First-principles data

orthorhombic Ba₂GdInTe₅ [Cmc2₁, orthorhombic] was studied in r2SCAN+D4, where its Gd spin magnetic moment ms equals 7.02 μB.